Q: What does r2SCAN meta-GGA give for Ca2Ir2GaGe3 (#8)?
A: The average Bader charge of Ca is 1.39 e, the average Bader charge of Ir is -1.38 e, the average Bader charge of Ga is 0.17 e and the average Bader charge of Ge is -0.06 e.

Q: What does r2SCAN meta-GGA give for CuSnIrS4 (#74)?
A: The average Bader charge of Cu is 0.58 e, the average Bader charge of Sn is 1.63 e, the average Bader charge of Ir is 0.63 e and the average Bader charge of S is -0.71 e.

Task: estimate the r²SCAN+rVV10 result for C14H20CoN18S2 (#2).
Answer: average Bader charge of Co 1.40 e, average Bader charge of C 0.48 e, average Bader charge of N -0.57 e, average Bader charge of H 0.09 e and average Bader charge of S 0.18 e

Q: What does r2SCAN meta-GGA give for MgSiTeO6 (#163)?
A: The average Bader charge of Mg is 1.79 e, the average Bader charge of Si is 3.32 e, the average Bader charge of Te is 3.47 e and the average Bader charge of O is -1.43 e.

Q: What does r²SCAN+rVV10 give for Tl2CuGeBr5 (#36)?
A: The average Bader charge of Tl is 0.69 e, the average Bader charge of Cu is 0.52 e, the average Bader charge of Ge is 1.01 e and the average Bader charge of Br is -0.58 e.

Q: What does r2SCAN meta-GGA give for LaAlO3 (#2)?
A: The average Bader charge of La is 2.20 e, the average Bader charge of Al is 2.55 e and the average Bader charge of O is -1.58 e.

Q: What does r2SCAN meta-GGA give for La2AgSn3 (#69)?
A: The average Bader charge of La is 1.44 e, the average Bader charge of Ag is -0.66 e and the average Bader charge of Sn is -0.74 e.

Q: What does r²SCAN+rVV10 give for KIO2Cl2 (Cmcm)?
A: The average Bader charge of K is 0.87 e, the average Bader charge of I is 2.44 e, the average Bader charge of Cl is -0.57 e and the average Bader charge of O is -1.08 e.

Task: estimate the r2SCAN meta-GGA result for Hf4Zr2In3N3 (C2/c).
Answer: average Bader charge of Hf 1.48 e, average Bader charge of Zr 1.44 e, average Bader charge of In -0.93 e and average Bader charge of N -2.01 e

Task: estimate the r²SCAN+rVV10 result for C16H11N5S2 (P-1).
Answer: average Bader charge of C 0.17 e, average Bader charge of H 0.12 e, average Bader charge of N -1.00 e and average Bader charge of S 0.45 e

Task: estimate the r2SCAN meta-GGA result for Ca2PtZn3 (#194).
Answer: average Bader charge of Ca 1.32 e, average Bader charge of Pt -1.65 e and average Bader charge of Zn -0.33 e

Task: estimate the r2SCAN meta-GGA result for Rb2Na2CeO4 (#12).
Answer: average Bader charge of Rb 0.80 e, average Bader charge of Na 0.84 e, average Bader charge of Ce 2.25 e and average Bader charge of O -1.38 e

Q: What does r²SCAN+rVV10 give for C4H8N10O4 (#14)?
A: The average Bader charge of C is 1.74 e, the average Bader charge of H is 0.55 e, the average Bader charge of O is -1.27 e and the average Bader charge of N is -0.63 e.

Task: estimate the r²SCAN+rVV10 result for CsRb2CaCl5 (Immm).
Answer: average Bader charge of Cs 0.89 e, average Bader charge of Rb 0.86 e, average Bader charge of Ca 1.57 e and average Bader charge of Cl -0.84 e

Task: estimate the r²SCAN+rVV10 result for C12H12BN8Tl (#2).
Answer: average Bader charge of Tl 0.73 e, average Bader charge of B 2.32 e, average Bader charge of C 0.60 e, average Bader charge of N -1.43 e and average Bader charge of H 0.10 e

Task: estimate the r2SCAN meta-GGA result for Mg5Zn4 (#193).
Answer: average Bader charge of Mg 1.49 e and average Bader charge of Zn -1.86 e

Q: What does r²SCAN+rVV10 give for As2SeS2 (#166)?
A: The average Bader charge of As is 0.80 e, the average Bader charge of Se is -0.52 e and the average Bader charge of S is -0.54 e.

Q: What does r2SCAN meta-GGA give for Ta14V (P42/mnm)?
A: The average Bader charge of Ta is -0.02 e and the average Bader charge of V is 0.32 e.

Task: estimate the r²SCAN+U result for Mn(VO)2(PO4)2 (#14).
Answer: average Bader charge of Mn 1.64 e, average Bader charge of V 2.23 e, average Bader charge of P 3.90 e and average Bader charge of O -1.39 e

Q: What does r2SCAN meta-GGA give for 6H-Ba3GdRu2O9?
A: The average Bader charge of Ba is 1.61 e, the average Bader charge of Gd is 2.10 e, the average Bader charge of Ru is 1.94 e and the average Bader charge of O is -1.20 e.

Q: What does r2SCAN meta-GGA give for Sr3Cu4Zn4 (Immm)?
A: The average Bader charge of Sr is 1.35 e, the average Bader charge of Cu is -0.68 e and the average Bader charge of Zn is -0.33 e.

Q: What does r²SCAN+rVV10 give for Rb3Pb2PaS6 (#12)?
A: The average Bader charge of Rb is 0.80 e, the average Bader charge of Pb is 1.07 e, the average Bader charge of Pa is 2.34 e and the average Bader charge of S is -1.15 e.

Task: estimate the r2SCAN meta-GGA result for Ag5Ga4 (Immm).
Answer: average Bader charge of Ag -0.11 e and average Bader charge of Ga 0.14 e

Task: estimate the r2SCAN meta-GGA result for LaMg2Al9 (#166).
Answer: average Bader charge of La 1.19 e, average Bader charge of Mg 1.52 e and average Bader charge of Al -0.47 e

Q: What does r²SCAN+rVV10 give for C12H14O5S (#2)?
A: The average Bader charge of C is 0.17 e, the average Bader charge of H is 0.08 e, the average Bader charge of O is -1.28 e and the average Bader charge of S is 3.25 e.

Q: What does r²SCAN+U give for CsEuFeO3 (#63)?
A: The average Bader charge of Cs is 0.83 e, the average Bader charge of Eu is 1.73 e, the average Bader charge of Fe is 1.50 e and the average Bader charge of O is -1.36 e.

Task: estimate the r2SCAN meta-GGA result for Ag6InGa12 (#166).
Answer: average Bader charge of Ag -0.29 e, average Bader charge of In 0.04 e and average Bader charge of Ga 0.14 e

Task: estimate the r²SCAN+rVV10 result for C4H14N12O2 (#14).
Answer: average Bader charge of C 1.34 e, average Bader charge of H 0.50 e, average Bader charge of O -1.27 e and average Bader charge of N -0.82 e

Q: What does r2SCAN meta-GGA give for Y8AuIn3 (P63mc)?
A: The average Bader charge of Y is 1.31 e, the average Bader charge of Au is -3.09 e and the average Bader charge of In is -2.47 e.

Task: estimate the r2SCAN meta-GGA result for Mg3Ag4Al4 (Immm).
Answer: average Bader charge of Mg 1.54 e, average Bader charge of Ag -2.27 e and average Bader charge of Al 1.11 e

Q: What does r2SCAN meta-GGA give for Au4SnSb (#1)?
A: The average Bader charge of Au is -0.37 e, the average Bader charge of Sn is 0.87 e and the average Bader charge of Sb is 0.59 e.

Q: What does r2SCAN meta-GGA give for AgAuZn2 (#123)?
A: The average Bader charge of Ag is -0.20 e, the average Bader charge of Au is -0.73 e and the average Bader charge of Zn is 0.47 e.